C2H2/Ir(111) adsorption system
functional: RPBE//rev-vdW-DF2
remark: the same calculation in rev-vdW-DF2 missed its lab check on binding energies
G_ads (harmonic), 10 Pa, 200 °C: -1.03 eV
G_ads (harmonic), 10 Pa, 300 °C: -0.77 eV
G_ads (harmonic), 10 Pa, 400 °C: -0.51 eV

CH(SiH3)CHCHCHCH ring adsorbed on the Si-terminated (011) face of RhSi in the MnP structure (cell setting b < a < c)
functional: r2SCAN+rVV10//rev-vdW-DF2
remark: the same calculation in rev-vdW-DF2 missed its lab check; a pose with a barely broken bond is lower; some starts fell apart, so it may be short-lived
adsorption energy ΔE_ads (exothermic negative): -2.10 eV
formation energy relative to SiH4(g), CH4(g) and H2(g): 4.67 eV

Hf1 O2 (space group Pca21, No. 29), F_O–Si_Hf pair, lowest-energy configuration for each charge state
functional: DD-r2SCAN
remark: its two charges lie on unlike sites or axes; not checked against measurements
(1+/1-) thermodynamic transition level above the valence band edge: 5.56 eV
pressure coefficient of ε(+1/-1) − EV: 16 meV/GPa
pressure coefficient of EC − ε(+1/-1): -5 meV/GPa

Ru2 Si1 (space group Pnma, No. 62), at the r2SCAN equilibrium geometry, lattice constants ordered b < a < c
functional: r2SCAN+SOC
vF (Fermi-surface average): 3.21 ×10⁵ m/s

an isolated pair of neutral Si and Nb atoms, lowest electronic state found
functional: scalar-relativistic r2SCAN
relative energy E_rel of the second-lowest vs. the lowest electronic configuration found at 0.2 Å: 0.53 eV
relative energy E_rel of the second-lowest vs. the lowest electronic configuration found at 0.25 Å: 0.61 eV
relative energy E_rel of the second-lowest vs. the lowest electronic configuration found at 0.3 Å: 0.72 eV
relative energy E_rel of the second-lowest vs. the lowest electronic configuration found at 0.35 Å: 0.91 eV
relative energy E_rel of the second-lowest vs. the lowest electronic configuration found at 0.9 Å: 0.80 eV
relative energy E_rel of the second-lowest vs. the lowest electronic configuration found at 1 Å: 0.65 eV

the gas-phase ion-pair formation e⁻ + IrCp(SMe2) → IrCp⁻ + Me2S⁺ + e⁻
functional: ωB97M-V//ωB97X-D3(BJ)
remark: not checked against measurements; a ground state's spin is unsure
reaction threshold energy from thermochemistry at 0 K: 9.49 eV

single layer of In2S3 adopting an α-In2Se3-type lattice, in a form with sixfold metals and the middle anion centred (AbCaB), on the polar form's lattice
functional: DFT-LDA
remark: not checked against measurements
total energy minus that of the polar structure: -12.18 meV per 5-atom cell

gas-phase reaction HfCl3(NHtBu) → HfCl3 + NHtBu
functional: ωB97M-V//PBE0-D3(BJ)
remark: not checked against measurements
DH_298 (bond dissociation enthalpy): 432.4 kJ/mol
ΔG_rxn at 298 K and 1 bar: 377 kJ/mol
ΔG_rxn at 500 K and 1 bar: 337 kJ/mol
ΔG_rxn at 700 K and 1 bar: 298 kJ/mol

pristine (111) facet of Cu, ordered monolayer of the carboxylic acid C3H6O2 (R-COOH → RCOO* + ½ H2, R = ethyl), grafting density 3.64 molecules/nm², 1 per simulation cell
functional: rev-vdW-DF2
average number of molecule–surface bonds: 2 per molecule
mean bonding distance between oxygen in the molecule and copper in the surface: 2.00 angstrom

InGaZnO4 (amorphous, quench rate = 3 K/ps), Ga atom (bonded to 4 O at 1.83 to 1.87 Å), defect-free quenched configuration #4
functional: LAK on r2SCAN geometries
remark: such values missed their lab check; a learned potential made the glass
C_Q(⁷¹Ga): 7.9 MHz

Al2 O3 (space group R-3c, No. 167), corundum structure, (0001)[-1100] shear, all other stress components relaxed
functional: RPBE
remark: not checked against measurements; in r2SCAN an instability sets in before the peak
critical engineering shear strain at the stress peak: 21 %

Al(N(CH3)2)Br2(ads) on gamma-TiAl(110) (Al-terminated)
functional: rev-vdW-DF2
zero-point energy change on adsorption (ΔZPE): 0.02 eV
total net Bader charge summed over the adsorbate atoms: -1.14 e
Δφ on adsorption at 1.37 nm² per adsorbate: 0.19 eV
highest adsorbate normal-mode frequency (harmonic approximation): 3006 cm^-1

the aqueous equilibrium NH2OH ⇌ NH2O⁻ + H⁺, ligand, in any protonation state: hydroxylamine
functional: PBE0-D3(BJ)/SMD//B3LYP-D4 with 12 explicit outer waters
remark: the method's mean absolute error on like measurements is 1.6 log units
dissociation constant (pKa, 25 °C): 9.9

F_i defect in amorphous In-Ga-Zn oxide, cation ratio In:Ga:Zn = 5:1:3, fluoride site at q = -1, bond lengths F–In 2.14 Å and F–Zn 2.21 Å, EF at the CBM, referenced to ½F2
functional: DD-PBE0
remark: a learned potential made the glass; not checked against measurements; one site in one model
formation energy in charge state -1: -3.10 eV

gas-phase reaction TaCl5(NHMe2) → TaCl5 + HNMe2
functional: a collision-limit estimate on ωB97M(2)//PBE0-D3(BJ)
remark: not checked against measurements
log10 of an upper bound on the high-pressure rate constant in s⁻¹ at 200 °C: 4.0
log10 of an upper bound on the high-pressure rate constant in s⁻¹ at 300 °C: 6.5
log10 of an upper bound on the high-pressure rate constant in s⁻¹ at 400 °C: 8.3

glassy SiO2 of low density, one CO2 molecule, lowest-energy interstitial site of one cell, centre 2.93 Å from the nearest pristine host atom, shortest contact with the host C···O 2.94 Å
functional: PBE0-D3(BJ) on r2SCAN+rVV10 geometries
remark: not checked against measurements; the glass is a bond-switching model
incorporation energy E_inc (free-gas reference, negative means bound): -0.40 eV